According to PET-OMat-S (machine-learned potential), Hf2 In1 N1 in P6₃/mmc, No. 194 has a wavenumber of the lowest-lying optical phonon at the Brillouin zone centre (negative if imaginary) of 48.23 cm⁻¹.
According to HSE06+D3, CdI2-type HfSe₂ (+1.6% uniaxial strain parallel to [1-100]) has a wavenumber of the lowest-lying optical phonon at the Brillouin zone centre (negative if imaginary) of 103.8 cm⁻¹.
According to vdW-DF3-opt1, Na2TeI6 in P-31m has a wavenumber of the lowest-lying optical phonon at the Brillouin zone centre (negative if imaginary) of 18.42 cm⁻¹.
According to PET-OMAD-S (machine-learned potential), Al2 S1 Sn1 in I-42d, No. 122 has a wavenumber of the lowest-lying optical phonon at the Brillouin zone centre (negative if imaginary) of 55.02 cm⁻¹.
According to r2SCAN, Mn2 Sb2 Sr1 in P-3m1, No. 164 (remark: not the ground state; doubtful: it relaxed to a cell whose proportions differ from the given one's by over 8%) has a wavenumber of the lowest-lying optical phonon at the Brillouin zone centre (negative if imaginary) of 62.15 cm⁻¹.
At the HSE12 level, Ag2 Ga1 Sc1 in P4/mmm, No. 123 shows a wavenumber of the lowest-lying optical phonon at the Brillouin zone centre (negative if imaginary) of 82.93 cm⁻¹.
At the PBEsol level, Y2ScZrP4 in P2/m shows a wavenumber of the lowest-lying optical phonon at the Brillouin zone centre (negative if imaginary) of 123.1 cm⁻¹, an electron-phonon mass enhancement parameter λ of 0.217 and an electron MFP at 300 K of 13.79 nm.
At the PBEsol level, N5 Nb2 Ru2 Ta1 in P3m1, No. 156 shows a wavenumber of the lowest-lying optical phonon at the Brillouin zone centre (negative if imaginary) of -183.9 cm⁻¹.